Calculations on Li2FeO3 in Cmc21 (-2% biaxial strain in the (100) plane) with DFT-PBEsol yield a net magnetic moment μ of 0.0 μB per atom.

With PET-OMat-S (machine-learned potential), we obtain for Si₄TaTi in F222 (+2% biaxial strain in the (010) plane) an average volume per atom of 15 Å³/atom.

Calculations on ordered Cd₀.₄Zn₀.₆S₀.₈Se₀.₂ in R3m with DFT-PBEsol yield a m_h* (harmonic average over directions) of 0.351 m_e.

Calculations on Ba₃CoO₉Sb₂ in P6₃/mmc with PBE+U yield a formation energy per atom of -2.5 eV per atom.

Calculations on InGaAl2P4 in R3m (-0.75% uniaxial strain along [0001]) with DFT (LDA) yield a m_h* (harmonic average over directions) of 0.342 m_e.

With Stillinger-Weber (force field), we obtain for CdZnSe2 in R3m (+2% biaxial strain in the (0001) plane) an average volume per atom of 26 Å³/atom.

With DFT-PBE, we obtain for ordered Hg₀.₂Zn₀.₈Se₀.₈Te₀.₂ in Imm2 (-1.2% biaxial strain in the (001) plane) an electron effective mass of 0.05 m_e.

Calculations on CuPbTe₂ in P4/mmm with r2SCAN+D3(BJ) (remark: doubtful) yield an average Fermi velocity of 5.235 10⁵ m/s.

With DFT-PBEsol, we obtain for GaInO₃ in C2/m an electron effective mass of 0.18 m_e.

Calculations on InGaPSb in Pmm2 (+1% biaxial strain in the (001) plane) with CHGNet 0.3.0 (machine-learned potential) (remark: doubtful: it relaxed to a cell whose proportions differ from the given one's by over 8%) yield an average volume per atom of 28 Å³/atom.

With SevenNet-l3i5 (machine-learned potential), we obtain for rock salt CTa a K_0 of 326 GPa. Measurements on it find a bulk modulus of 330 GPa (298 K, isothermal).

With PBE+D3, we obtain for Nowotny–Juza LiNZn (-0.8% biaxial strain in the (110) plane) a strain energy E_s of 1.440 meV atom⁻¹ and an avg. in-plane stress (+ = tension) of -2.798 GPa.